DFT results

MnF3 [Pbam]
functional: r²SCAN+U
mean Bader effective charge Q_B of Mn: 2.10 e
mean Bader effective charge Q_B of F: -0.70 e

La2Pt3AlSi4 [P-4m2]
functional: DFT-r2SCAN
mean Bader effective charge Q_B of La: 1.58 e
mean Bader effective charge Q_B of Pt: -1.83 e
mean Bader effective charge Q_B of Al: 1.66 e
mean Bader effective charge Q_B of Si: 0.17 e